1. HgCd2MgS4 (I-42m): hybrid DFT (HSE06) theoretical smallest valence-to-conduction band gap at the same k-point 2.222 eV, median energy of optical excitations 7.030 eV